DFT results

isolated neutral B–Zn atom pair, energy: CM frame, scattering: classical, potential: repulsive part, state: lowest found
functional: scalar-relativistic PBE0
remark: not checked against measurements
MTCS at 100 eV: 1.91 Å²
MTCS at 300 eV: 1.05 Å²
MTCS at 1000 eV: 0.471 Å²
MTCS at 3000 eV: 0.189 Å²

an isolated pair of neutral Li and Cl atoms, lowest electronic state found, classical scattering by the repulsive part of the potential, by centre-of-mass energy
functional: scalar-relativistic PBE0
remark: not checked against measurements
MTCS at 100 eV: 1.49 Å²
MTCS at 300 eV: 0.693 Å²
MTCS at 1000 eV: 0.260 Å²
MTCS at 3000 eV: 0.0815 Å²